| Compound | Symmetry | System | Functional | Remark | Result | experimental value |
|---|---|---|---|---|---|---|
| Pt2In3 | P-3m1 | - | r2SCAN | - | cell parameter a 4.565 Å; lattice parameter c 5.575 Å | a = 4.53, c = 5.51 Å (D5_13) |
| ScIn2Al3N6 | Cm | neutral aluminum-on-indium antisite (site 2 of 2), 36-atom supercell, elemental reference states | HSE06 | doubtful: it includes the strain energy of another functional's geometry | defect formation enthalpy ΔHf -3.26 eV | - |
| SnGe4S4Se | Cm | neutral vacancy on the germanium sublattice (site 1 of 4), 30-atom simulation cell | HSE06 | - | calculated highest occupied to lowest unoccupied eigenvalue gap 0.037 eV | - |
| K4Cu2SbBi | Amm2 | mercury substituting for copper, 1-in-8 replacement | PBEsol | doubtful | ΔE_sub -0.16 eV | - |
| RbGaBr6 | P1 | sulfur substituting for bromine (site 3 of 6), 1-in-18 replacement | DD-r²SCANH | doubtful | calculated maximum gap around the Fermi energy 4.100 eV | - |
| Ag2V3S6Se | P-62m | - | r²SCAN+rVV10 | - | cell volume per atom 17.0 Å³/atom | - |
| Mo3ReS4Se4 | Imm2 | - | r²SCAN+rVV10 | - | density of electronic states g(E) within roughly 0.4 eV on either side of the Fermi level 0.228 states/eV per atom | - |
| BaMg2AuAg | I4mm | - | mBEEF | doubtful: it includes the strain energy of another functional's geometry | formation energy -0.52 eV per atom | - |
| Ga2AlB3As6 | P1 | tellurium substituting for arsenic (site 5 of 6), 1-in-24 replacement | r2SCAN | - | cell parameter a 3.681 Å; length of lattice vector b 7.528 Å; lattice parameter c 8.244 Å; ⟨dNN⟩ at the dopant site 2.349 Å; volumetric strain based on volume per atom 1.075 % | - |
| RuCoPbO6 | P312 | neutral lead self-interstitial, 27-atom simulation cell | r²SCAN-L | - | density of electronic states g(E) within roughly 0.4 eV on either side of the Fermi level 0.366 states/eV per atom; spin polarization near the Fermi level 1.11 %; total magnetic moment per cell 5.335 Bohr magnetons; max. atomic spin moment ms 1.255 Bohr magnetons | - |
| Sn4Ge4Se3STe4 | Cm | - | rev-vdW-DF2 | doubtful: the gap is so narrow that the bands may be inverted | hole effective mass (harmonic mean over directions) 0.217 m₀ | - |
| In5As3S3 | Pm | zinc substituting for indium (next to 4 As), 1-in-15 replacement | r2SCAN | doubtful | total magnetic moment per cell 0.433 Bohr magnetons; max. atomic spin moment ms 0.071 Bohr magnetons | - |
| Sc2PBi | P63/mmc | (11-20) facet, 9.4 Å thick | HSE06 | - | work function φ 4.14 eV | - |
| MnPt14Pd | P4/mmm | neutral vacancy on the platinum sublattice (site 4 of 5), 32-atom simulation cell | HSE06 | - | density of electronic states g(E) within roughly 0.4 eV on either side of the Fermi level 0.731 states/eV per atom; spin polarization near the Fermi level -22.79 %; max. atomic spin moment ms 4.366 Bohr magnetons | - |
| YScAgZn | F-43m | (110) facet, 9.8 Å thick | LDA | doubtful: it includes the strain energy of another functional's geometry | E_surf 1.27 J m-2 | - |
| Sc5PtIn4 | P4/mmm | (110) facet, 9.2 Å thick | r2SCAN | - | average nearest-neighbor distance 2.987 Å; film thickness (nucleus to nucleus) 7.060 Å; shortest interatomic distance 2.628 Å | - |